* lead aluminum bismuth oxide Pb₂AlBiO₆ (space group Fm-3m, no. 225): LDA (remark: doubtful: it includes the strain energy of another functional's geometry) formation energy from the elements -1.69 eV per atom
* La-Ni-Ga compound LaNi₂Ga (space group P6₃/mmc, no. 194), (10-10) face, slab thickness = 14.4 Å: mBEEF (remark: doubtful: it includes the strain energy of another functional's geometry) surface energy γ 1.53 J m-2
* monoclinic AsFeO₄, (010) face, slab thickness = 12.2 Å: r2SCAN (remark: not the ground state) ionisation energy 7.27 eV
* D019 Ir₃W, (0001) face, slab thickness = 8.8 Å: optB88-vdW work function φ 5.59 eV
* palladium silver antimonide Pd₂AgSb (space group Fm-3m, no. 225): WC calculated band gap Eg 0.00 eV
* Ti4PtZn, (101) film, about 9 Å thick, with Hf for the outermost Ti: LDA work function φ 3.43 eV
* V-Zn-Ga compound VZnGa₂ (space group I-4m2, no. 119), (100) face, slab thickness = 9.1 Å: HSE06 magnetic moment per atom 0.45 μ_B/atom
* titanium niobium oxide TiNbO₄ (space group Pmma, no. 51), neutral oxygen vacancy defect (next to 3 Ti), 24-atom supercell, elemental reference states: optB88-vdW (remark: doubtful: it includes the strain energy of another functional's geometry) formation energy 5.67 eV
* Ti-Au compound TiAu (space group P4/mmm, no. 123), neutral hydrogen interstitial defect, 32-atom cell, Au-rich growth conditions: r2SCAN formation energy -0.15 eV
* tantalum selenide TaSe₂ (space group R-3m, no. 166): SCAN+rVV10 density of electronic states g(E) within roughly 0.4 eV on either side of the Fermi level 0.463 states/eV per atom
* cadmium mercury zinc sulfide Cd₃HgZn₃S₇ (space group R3m, no. 160): B3LYP calculated largest energy gap near the Fermi level 1.946 eV, calculated electronic gap between occupied and empty levels 1.946 eV
* iridium tin selenide IrSnSe₄ (space group C2/m, no. 12), 2D sheet, 4-layer: r²SCAN+D3(BJ) average nearest-neighbor distance 2.514 Å, z_max − z_min of the atomic positions 19.85 Å, average spacing between neighboring layers 5.629 Å
* CuS₄Se₄Zr₄ (space group F-43m, no. 216), (001) face, slab thickness = 5.2 Å: HSEsol density of electronic states g(E) within roughly 0.2 eV on either side of the Fermi level 0.320 states/eV per atom
* magnesium cadmium sulfide MgCd₅S₆ (space group R3, no. 146), neutral fluorine interstitial defect, 24-atom supercell, elemental reference states: HSE06 (remark: doubtful: it includes the strain energy of another functional's geometry) formation energy -1.01 eV
* lanthanum copper sulfide LaCuS₂ (space group Pnma, no. 62), (100) face, slab thickness = 21.5 Å: r2SCAN surface energy γ 0.55 J m-2
* Ti-Ta-Sn compound Ti₃TaSn₂ (space group P-3m1, no. 164): HSE06 (remark: doubtful: it includes the strain energy of another functional's geometry) formation energy from the elements -0.33 eV per atom